compound  space group  theory  result  lab value
Sc6(CN2)3N4  R-3m  r2SCAN  crystal density 3.25 g cm⁻³; signed distance to the hull of all other phases (positive above) 97 meV/atom; atomization energy per atom 6.32 eV/atom  -
Zr4Te9  R-3m  r2SCAN+rVV10  crystal density 6.21 g cm⁻³; signed distance to the hull of all other phases (positive above) 86 meV/atom; atomization energy per atom 4.47 eV/atom; DOS at the Fermi level 0.32 per eV per atom  -
YAuO3  Pbcm, orthorhombic  r2SCAN  crystal density 8.29 g cm⁻³; signed distance to the hull of all other phases (positive above) -28 meV/atom; atomization energy per atom 5.29 eV/atom  -
D019 YAl3  -  LDA  crystal density 3.78 g cm⁻³; signed distance to the hull of all other phases (positive above) 6 meV/atom; DOS at the Fermi level 0.39 per eV per atom  YAl3 (hexagonal, high-temperature): density = 3.6 g/cm³
baryte (BaSO4)  -  PBEsol  crystal density 4.53 g cm⁻³; signed distance to the hull of all other phases (positive above) -151 meV/atom  density = 4.5 g/cm³ (barite, pure)
Ta2CSeS  P321  optB88-vdW  crystal density 9.33 g cm⁻³; signed distance to the hull of all other phases (positive above) 12 meV/atom; DOS at the Fermi level 0.03 per eV per atom  -
Li2Ni2Ga3  R-3m, rhombohedral  r2SCAN  crystal density 5.53 g cm⁻³; signed distance to the hull of all other phases (positive above) 99 meV/atom; atomization energy per atom 3.29 eV/atom; DOS at the Fermi level 0.31 per eV per atom  -
Th6PtCd2  P-62m, hexagonal  r2SCAN  crystal density 11.60 g cm⁻³; signed distance to the hull of all other phases (positive above) 32 meV/atom; atomization energy per atom 5.16 eV/atom; DOS at the Fermi level 1.14 per eV per atom  -
Rb2CaH4  I4/mmm, tetragonal  r2SCAN  crystal density 2.41 g cm⁻³; signed distance to the hull of all other phases (positive above) 3 meV/atom; atomization energy per atom 2.28 eV/atom  -
Sc6Co16Si7  Fm-3m  r2SCAN  crystal density 6.38 g cm⁻³; signed distance to the hull of all other phases (positive above) -11 meV/atom; atomization energy per atom 5.11 eV/atom; DOS at the Fermi level 0.67 per eV per atom  -
RhPt5Ge2  Cm, monoclinic  LDA  crystal density 17.51 g cm⁻³; signed distance to the hull of all other phases (positive above) 5 meV/atom; DOS at the Fermi level 0.71 per eV per atom  -
Ca2CdO3  C2/c  r2SCAN  crystal density 4.94 g cm⁻³; signed distance to the hull of all other phases (positive above) -1 meV/atom; atomization energy per atom 4.87 eV/atom  -
LaRhSi3  I4mm  r2SCAN  crystal density 6.01 g cm⁻³; signed distance to the hull of all other phases (positive above) -58 meV/atom; atomization energy per atom 5.54 eV/atom; DOS at the Fermi level 0.36 per eV per atom  -
Fe3Al2  Pmmm, orthorhombic  r2SCAN  crystal density 5.93 g cm⁻³; signed distance to the hull of all other phases (positive above) 71 meV/atom; atomization energy per atom 4.40 eV/atom; DOS at the Fermi level 0.63 per eV per atom  -
Mo3GaB3  Cmcm  r2SCAN  crystal density 8.53 g cm⁻³; signed distance to the hull of all other phases (positive above) 30 meV/atom; atomization energy per atom 5.90 eV/atom; DOS at the Fermi level 0.34 per eV per atom  -
LiMgBeSi2B11  Cmc2_1, orthorhombic  r2SCAN  crystal density 2.41 g cm⁻³; signed distance to the hull of all other phases (positive above) 41 meV/atom; atomization energy per atom 5.42 eV/atom  -
BaAl4O7  Pnma  r2SCAN  crystal density 3.66 g cm⁻³; signed distance to the hull of all other phases (positive above) 40 meV/atom; atomization energy per atom 6.31 eV/atom  -
Pd3Sb  Pm-3m, cubic  r2SCAN  crystal density 11.25 g cm⁻³; signed distance to the hull of all other phases (positive above) 77 meV/atom; atomization energy per atom 4.06 eV/atom; DOS at the Fermi level 0.86 per eV per atom  -
Ta3Cd  P4/nmm, tetragonal  r2SCAN  crystal density 14.48 g cm⁻³; atomization energy per atom 6.12 eV/atom; DOS at the Fermi level 0.654 per eV per atom  -
AgAlSn2S4  P21/c  r2SCAN+rVV10  crystal density 4.46 g cm⁻³; signed distance to the hull of all other phases (positive above) 43 meV/atom; atomization energy per atom 3.94 eV/atom  -
YBi2Cu3O3Se3  Pmmn, orthorhombic  r2SCAN  crystal density 8.02 g cm⁻³; signed distance to the hull of all other phases (positive above) 55 meV/atom; atomization energy per atom 4.25 eV/atom  -
Ca2La3Si3  P6_3/mcm, hexagonal  r2SCAN+rVV10  crystal density 4.22 g cm⁻³; signed distance to the hull of all other phases (positive above) 48 meV/atom; atomization energy per atom 4.61 eV/atom; DOS at the Fermi level 0.18 per eV per atom  -
Ta7W6Bi2  P4/mmm, tetragonal  r2SCAN  crystal density 15.82 g cm⁻³; signed distance to the hull of all other phases (positive above) 55 meV/atom; atomization energy per atom 7.24 eV/atom; DOS at the Fermi level 0.65 per eV per atom  -
Ca4Lu2O7  R-3m, rhombohedral  r2SCAN  crystal density 5.89 g cm⁻³; signed distance to the hull of all other phases (positive above) 42 meV/atom; atomization energy per atom 6.26 eV/atom  -
TaSi2N4  P6_3/mmc, hexagonal  r2SCAN  crystal density 6.44 g cm⁻³; signed distance to the hull of all other phases (positive above) 104 meV/atom; atomization energy per atom 6.38 eV/atom  -
Li4Pb  I4/m, tetragonal  r2SCAN+rVV10  crystal density 4.18 g cm⁻³; signed distance to the hull of all other phases (positive above) 18 meV/atom; atomization energy per atom 2.25 eV/atom; DOS at the Fermi level 0.15 per eV per atom  -
YThCo10  P6/mmm  r2SCAN  crystal density 9.02 g cm⁻³; signed distance to the hull of all other phases (positive above) 33 meV/atom; atomization energy per atom 4.83 eV/atom; DOS at the Fermi level 1.16 per eV per atom  -
Cr3SbO6  P2/c, monoclinic  r2SCAN+U  crystal density 5.43 g cm⁻³; signed distance to the hull of all other phases (positive above) 27 meV/atom  -
OsIr  P-6m2, hexagonal  r2SCAN  crystal density 22.51 g cm⁻³; signed distance to the hull of all other phases (positive above) 44 meV/atom; atomization energy per atom 7.59 eV/atom; DOS at the Fermi level 0.69 per eV per atom  -
MoPd25Sn6  Pm-3m  r2SCAN  crystal density 11.44 g cm⁻³; signed distance to the hull of all other phases (positive above) 25 meV/atom; atomization energy per atom 4.36 eV/atom; DOS at the Fermi level 0.34 per eV per atom  -
CaMnO2  R-3m  r2SCAN  crystal density 4.34 g cm⁻³; signed distance to the hull of all other phases (positive above) 45 meV/atom; atomization energy per atom 5.26 eV/atom  -
LiCu4Sb  F-43m, cubic  PBEsol  crystal density 7.72 g cm⁻³; DOS at the Fermi level 0.09 per eV per atom  -